Calculated properties

HgAl2 (space group Fm-3m) was studied in HSE (remark: without LO-TO splitting), where its highest Γ-point phonon frequency equals 226 cm^-1.
Within HSE, MgSc2In (space group P4/mmm) (remark: without LO-TO splitting) is found to have a highest Γ-point phonon frequency of 270 cm^-1.
Within DFT-LDA, Cs2NaAsBr2Cl4 (space group I4/mmm) is found to have a S-wave velocity of the polycrystalline material of 1.875 km s⁻¹ and a Debye temperature from elastic constants of 204.4 K.
Within optB86b-vdW, Nb3W3AlSn (space group R3) is found to have a V/N of 17.0 Å³ per atom.